First-principles data

Task: estimate the ωB97M-V//r2SCAN+rVV10 result for the reaction O-H* + O-Sb(NMe2)2* → (O)2Sb(NMe2)* + HNMe2 (later ligand exchange; following O-H* + Sb(NMe2)3 → O-Sb(NMe2)2* + HNMe2; the grafted Sb is bonded to one O of the surface) on amorphous SiO2 with an areal OH density of 4.1 groups/nm² (cell cross-section 1.45 nm² parallel to the surface) (remark: not checked against measurements; may be largely strain; one patch of a glass that a learned potential made).
Answer: E_rxn to fully separated products 0.83 eV, ΔE(ads. products), pre-desorption reaction energy 0.00 eV and desorption energy of the gaseous product 0.83 eV

Q: What does r2SCAN+rVV10//rev-vdW-DF2 give for the reaction Rh(PF3)* → Rh* + PF3* on Rh(111) precovered with 6.0 P per nm² (1.01 nm² cell) (remark: this method puts whole depositions too far uphill; the surface itself rearranges; the slab's lower magnetic state isn't used)?
A: The surface reaction energy ΔE, each adsorbate in its own cell is -0.16 eV.

Task: estimate the RPBE//rev-vdW-DF2 result for the reaction CH2CHCH2O* → CH2CHCH2* + O* on Ni(111) (remark: not checked against measurements).
Answer: surface reaction energy ΔE, each adsorbate in its own cell -0.55 eV

Q: What does r2SCAN+rVV10//rev-vdW-DF2 give for N2O* dissociation into N2* + O* on the Ir(111) surface at an acac coverage of 3.1 nm⁻² (1.61 nm² cell, acac: acetylacetonate) (remark: not checked against measurements; an adsorbed state may be short-lived; the layer rearranges into a lower form than its reference; the layer has a lower arrangement that the search missed; the search may have missed a lower arrangement of the layer)?
A: The surface reaction energy ΔE, each adsorbate in its own cell is -1.75 eV.

Q: What does rev-vdW-DF2 give for the reaction CH2OH* → CHOH* + H* on Al/Cu-terminated η2-CuAl(001) (axes b < c < a) (remark: not checked against measurements)?
A: The surface reaction energy ΔE, each adsorbate in its own cell is 0.85 eV.

Task: estimate the HSE06-D3(BJ)//r2SCAN+rVV10 with a ωB97M-V cluster correction result for the etch step (*N)2(*NH)Hf(NH2) + HF(g) → (*N)2(*NH)HfF + NH3(g) (HF replacing NH2; Hf in place of the reacting Si atom; the site also has a dative bond to *NH) on β-Si3N4(0001) with 6.0 NH2 and 6.0 NH per nm² (1.50 nm² cell) (remark: not checked against measurements).
Answer: E(separated products) − E(separated reactants) -1.33 eV, energy change on forming the adsorbed products from the separated reactants -1.78 eV and desorption energy of the gas-phase product 0.45 eV

Q: What does RPBE//r2SCAN+rVV10 give for the etch step (*Si)(*SiH)2SiCl + Cl2(g) → (*SiH)2SiCl2 + *SiCl (Cl2 breaking the Si-Si back bond) on (110)-oriented silicon in which every top surface atom carries one H atom (computational cell spanning 1.25 nm² in the surface plane) (remark: not checked against measurements)?
A: The product energy relative to the separated reactants is -1.63 eV.

Q: What does rev-vdW-DF2 give for the surface dissociation step CH3C(CH2)OH* + * → CH3C(CH)OH* + H* on Al/Ru-terminated RuAl(110) (remark: not checked against measurements)?
A: The surface reaction energy ΔE, each adsorbate in its own cell is -0.41 eV.

Q: What does RPBE//rev-vdW-DF2 give for the CH3CH2OH* + F* → CH3CH2O* + HF* step on the (111) surface of Pt (remark: not checked against measurements)?
A: The surface reaction energy ΔE, each adsorbate in its own cell is 0.06 eV.

Q: What does r2SCAN+rVV10//rev-vdW-DF2 give for SiF2(ads) → SiF(ads) + F(ads) on tetragonal MoSi2(110) (Mo/Si termination) (remark: not checked against measurements)?
A: The surface reaction energy ΔE, each adsorbate in its own cell is 0.40 eV.

Q: What does rev-vdW-DF2 give for the surface dissociation step TiCl3* + * → TiCl2* + Cl* on Si/Ti-terminated Ti5Si3(0001) (remark: this method puts whole depositions too far uphill; the program warned about an electronic state)?
A: The surface reaction energy ΔE, each adsorbate in its own cell is -0.57 eV.

Q: What does PBE0-D3(BJ) on r2SCAN+rVV10 geometries give for the reaction C=C + HBr → C(Br)-CH of one molecule with one C=C bond in amorphous C96H54 (a-C:H, [H] = 36 at.%) (at one 1.35 Å bond picked for a low transition state, with the attacked C bonded to 1 H and 2 C, and the double bond's other C to 1 H and 2 C at angles of 118° and 125° to the bond) (remark: the same calculation in r2SCAN+rVV10 missed its lab check on reaction energies; the glass is a bond-switching model)?
A: The reaction energy ΔE referenced to the isolated molecule and the bare glass, negative if favorable is -0.36 eV.

Q: What does rev-vdW-DF2//r2SCAN+rVV10 give for the etch step *OH + *OH → *O + H2O(g) (H2O forming from OH and a neighbouring OH; once the site has reacted with 2 HBr) on bare monoclinic WO3(001) (1.08 nm² cell) (remark: not checked against measurements; the initial surface may have a lower form)?
A: The ΔE to the separated products is 0.50 eV and the reaction energy with the adsorbed products as the final state is -0.20 eV.

Task: estimate the optB88-vdW//rev-vdW-DF2 result for the reaction dmap* + H2O2* → Hdmap* + OOH* on Cu(111) (Hdmap: 1-dimethylamino-2-propanol, dmap: 1-dimethylamino-2-propoxide) (remark: not checked against measurements).
Answer: surface reaction energy ΔE, each adsorbate in its own cell 0.17 eV

Task: estimate the r2SCAN+rVV10//rev-vdW-DF2 result for the reaction Hf(NH2)CpCl* → HfCp(NH)Cl* + H* on Hf/N-terminated HfN(100) (remark: this method puts whole depositions too far uphill).
Answer: surface reaction energy ΔE, each adsorbate in its own cell -0.56 eV

Q: What does r2SCAN+rVV10 give for the reaction Si-N + H2 → Si-H + H-N of one molecule with one Si-N bond in hydrogenated a-SiCN containing 21 atom % H (Si46N32C26H28 supercell) (cleavage of one 1.94 Å bond selected for a low-lying TS, attacked Si coordinated to 2 N and 2 C, departing N to 3 Si at 103° and 144° relative to the cleaved bond) (remark: this method missed its lab check on reaction energies; the glass is a bond-switching model; this glass's gap and easiest reactions may be those of defects)?
A: The reaction energy ΔE referenced to the isolated molecule and the bare glass, negative if favorable is -0.62 eV.

Task: estimate the r2SCAN+rVV10 result for the etch step *RuO2 + *Cl → RuO2Cl(g) (the Ru is an adatom, and takes Cl from the terrace) on Ru(10-10) with 1.1 Cl/nm² on the terrace (simulation cell with a 0.92 nm² cross-section parallel to the surface) (remark: not checked against measurements; r2SCAN+rVV10's magnetism here may be an artefact).
Answer: reaction energy with the adsorbed products as the final state 0.47 eV

Task: estimate the rev-vdW-DF2 result for the reaction SiH4* → SiH3* + H* on Si-terminated NbSi2(10-12) precovered with 7.8 CH3 per nm² (1.53 nm² cell) (remark: not checked against measurements; the surface itself rearranges; the layer rearranges into a higher form than its reference, and a lower one may exist; may include a further rebuilding of the surface).
Answer: surface reaction energy ΔE, each adsorbate in its own cell -0.63 eV

Q: What does HSE06-D3(BJ)//r2SCAN+rVV10 give for the etch step F2(g) → 2 F (together on 1 Hf), with the surface's Hf-O and O-O formed, and O-Hf parted (F2 breaking its F-F bond) on bare a-HfO2 slab (simulation cell with a 1.19 nm² cross-section parallel to the surface) (remark: not checked against measurements; one patch of a glass that a learned potential made; other bonds change too)?
A: The reaction energy relative to the separated reactants is -3.70 eV.

Task: estimate the optB88-vdW//rev-vdW-DF2 result for H transfer from adsorbed SiH3CH3 to the Si/Ti-terminated C54-TiSi2(131) surface (unit cell with a < b < c) to give SiH2CH3* and H* (remark: not checked against measurements).
Answer: surface reaction energy ΔE, each adsorbate in its own cell -0.54 eV

Q: What does HSE06-D3(BJ)//r2SCAN+rVV10 give for the etch step (*Ge)GeH3 + H(g) → *Ge• + GeH4(g) (H• breaking the last Ge-Ge back bond; once the site has reacted with 2 H2) on Ge(110) with a full layer of H, one on each top Ge atom (simulation cell with a 1.36 nm² cross-section parallel to the surface) (remark: not checked against measurements)?
A: The E_rxn, isolated reactants to isolated products is -1.62 eV, the energy of the adsorbed product state with respect to the separated reactants is -1.99 eV and the product desorption energy is 0.37 eV.

Q: What does optB88-vdW//rev-vdW-DF2 give for the reaction MoI4* → MoI3* + I* on Si-terminated Mo5Si3(110) (remark: this method puts whole depositions too far uphill)?
A: The surface reaction energy ΔE, each adsorbate in its own cell is -2.23 eV.

Q: What does RPBE//rev-vdW-DF2 give for the reaction Co(CH3N(CH2)CH2CH2N(CH3)CH3)* → Co* + CH3N(CH2)CH2CH2N(CH3)CH3* on Al/Co-terminated CoAl(110) precovered with 4.4 AlCl per nm² (0.91 nm² of surface per periodic cell) (remark: this method puts whole depositions too far uphill)?
A: The surface reaction energy ΔE, each adsorbate in its own cell is 0.06 eV.

Q: What does PBE0-D3(BJ) on r2SCAN+rVV10 geometries give for the reaction La-O + H2S → La-SH + H-O of one molecule with one La-O bond in La2Si2O7 glass (typical-bond average, N = 2) (remark: the same calculation in r2SCAN+rVV10 missed its lab check on reaction energies; a learned potential made the glass; the search is unsure in glasses with a metal; at some sites the attacked bond doesn't fully break)?
A: The reaction energy ΔE referenced to the isolated molecule and the bare glass, negative if favorable is 0.88 eV.

Task: estimate the r2SCAN+rVV10 result for the reaction Si-N + HCl → Si-Cl + H-N of one molecule with one Si-N bond in Si4O5N2 glass (for one 1.75 Å bond between the attacked Si (bound to 2 O, 2 N) and the leaving N (bound to 3 Si, at 115° and 129° to the bond), selected for a low-energy transition state) (remark: this method missed its lab check on reaction energies; a learned potential made the glass; the attacked bond doesn't fully break).
Answer: reaction energy ΔE referenced to the isolated molecule and the bare glass, negative if favorable -0.24 eV

Q: What does RPBE//r2SCAN+rVV10 give for the etch step *GaF2 + *N + HF(g) + H2O(g) → *GaF2-F + *N-H + H2O(g), where F is shared with Ga (HF splitting its H-F bond over GaF2 and N, with H2O as the proton's relay) on (0001) surface of GaN with an F : top-Ga ratio of 3 : 4 (simulation cell with a 1.05 nm² cross-section parallel to the surface) (remark: not checked against measurements; other bonds change too; the polar slab has an unscreened field)?
A: The E_rxn, isolated reactants to isolated products is 0.04 eV.

Q: What does r2SCAN+rVV10 give for the etch step *AlCl + Cl2(g) → *AlCl-Cl + Cl (on 1 Al), where Cl is shared with Al (Cl2 splitting its Cl-Cl bond; once the site has reacted with 1 Cl2) on bare AlN(10-10) (0.93 nm² cell) (remark: not checked against measurements; the product is barely a minimum)?
A: The product energy relative to the separated reactants is -3.19 eV.

Q: What does RPBE//r2SCAN+rVV10 give for the etch step *GeBr2 + HBr(g) → *GeBr2-Br + H (on 1 O) (HBr splitting its H-Br bond; once the site has reacted with 2 HBr) on clean rutile GeO2(110) surface (computational cell spanning 1.07 nm² in the surface plane) (remark: not checked against measurements; other bonds change too; sensitive to the slab's thickness; the product isn't quite the equation's)?
A: The product energy relative to the separated reactants is 0.71 eV.

Q: What does PBE0-D3(BJ) on r2SCAN+rVV10 geometries give for the reaction Si-CH3 + H2S → Si-SH + CH4 of one molecule with one Si-CH3 bond in methyl-terminated OSG (SiCOH) with Me/Si ≈ 0.33 (Si30C10O55H30 cell) (scission of one 1.84 Å bond chosen for its low-lying transition state, with 3 O and 1 C around the attacked silicon and 3 H and 1 Si around the leaving carbon, whose other bonds lie 109°, 111° and 112° from it) (remark: the same calculation in r2SCAN+rVV10 missed its lab check on reaction energies; the glass is a bond-switching model)?
A: The ΔE_r (free gas + empty glass → reacted glass + free gaseous byproduct, < 0 if favorable) is -0.65 eV.

Task: estimate the optB88-vdW//rev-vdW-DF2 result for the reaction NH3* → NH2* + H* on Mo(110) with 1.1 toluene per nm² preadsorbed (1.75 nm² of surface per periodic cell) (remark: not checked against measurements).
Answer: surface reaction energy ΔE, each adsorbate in its own cell -0.93 eV

Task: estimate the rev-vdW-DF2 on r2SCAN+rVV10 geometries result for the reaction Na-O + NH3 → Na-NH2 + H-O of one molecule with one Na-O bond in Na2Si2O5 glass (typical-bond average, N = 3) (remark: the same calculation in r2SCAN+rVV10 missed its lab check on reaction energies; a learned potential made the glass; the search is unsure in glasses with a metal; many such bonds gave no path; at some sites the attacked bond doesn't fully break; at some sites it includes a lasting rearrangement of the glass).
Answer: reaction energy ΔE referenced to the isolated molecule and the bare glass, negative if favorable 1.76 eV

Q: What does r2SCAN+rVV10 give for the ligand transfer O* + SiF4 → O-SiF3* + F*, which hands F to a top Mg atom (originally bonded to 5 O) on bare MgO(100) (1.41 nm² cell) (remark: not checked against measurements; includes a rearrangement of the surface)?
A: The reaction energy relative to the separated reactants is 0.09 eV.